(101) surface of α-cristobalite SiO₂ with 4.9 Q³ silanols/nm², band of the Hf-O stretch of OH bonded to Hf (one mode per cell) at the reacting site before the step Hf-O-H* + Zr(NMe2)4 → Hf-O-Zr(NMe2)3* + HNMe2 (earlier: HfCl4 binds at O-H and loses Cl as HCl, then H2O replaces the grafted group's Cl with OH, releasing HCl (three times)), simulation cell of 1.6 nm² by DFT (PBEsol) (remark: not checked against measurements; less sure, as it couples to atoms that were held; rough, from few k-points) => IR intensity per cell summed over both in-plane directions 180 km/mol
hydroxylated m-HfO₂(1̄11) surface (OH coverage: 2.3 nm⁻² terminal, 2.3 nm⁻² bridging), band of the O-H stretch of hydrogen-bonded OH bonded to two Hf (one mode per cell) at the reacting site after the step O-H* + HfCp2Cl2 → O-Hf(C5H5)2Cl* + HCl, simulation cell of 1.3 nm² by DFT (PBEsol) (remark: not checked against measurements; the product may have lower forms) => integrated IR absorption intensity per cell, polarised along the surface normal 95 km/mol
Si(001)-(2×1):H surface (termination intact outside the sites involved), band of the wag of GeH2 bonded to Ge and Si (mixed with the twist of GeH2 bonded to Ge and Si; bend of SiH bonded to three Si; one mode per cell) at the reacting site after the step Ge2H6(g) → Ge2H5* + H* (at the two atoms of one dimer (bare Si and bare Si)), simulation cell of 2.4 nm² by rev-vdW-DF2 (remark: not checked against measurements; the product may have lower forms) => integrated IR absorption intensity per cell, polarised along the surface normal 26 km/mol
(0001) surface of β-Si₃N₄ bearing 6.0 NH₂ and 6.0 NH per square nanometer, band of the torsion of NH2 bonded to Hf (mixed with the wag of NH2 bonded to Hf; one mode per cell) at the reacting site before the step N-HfCl(NH2)2* + NH3 → N-Hf(NH2)3* + HCl (earlier: HfCl4 binds at N-H and loses Cl as HCl, then NH3 replaces the grafted group's Cl with NH2, releasing HCl (twice)), simulation cell of 1.5 nm² by DFT (PBEsol) (remark: not checked against measurements; less sure, as it couples to atoms that were held) => integrated IR absorption intensity per cell, polarised along the surface normal 25 km/mol
amorphous InGaZnO₄ surface model (OH coverage = 6.9 nm⁻²), band of the C-C stretch of CH3 bonded to C (mixed with the skeletal bend at SiH2 bonded to N and O; bend of OH bonded to Ga and In; the 3rd highest in wavenumber of 3 such; one mode per cell) at the reacting site before the step O-H* + O-SiH2(NHtBu)* → (O)2SiH2* + tBuNH2 (earlier: SiH2(NHtBu)2 binds at O-H and loses NHtBu as tBuNH2), simulation cell of 1.2 nm² by DFT (PBEsol) (remark: not checked against measurements; one small patch, and a learned potential made the glass; rough, from few k-points) => IR intensity per cell summed over both in-plane directions 18 km/mol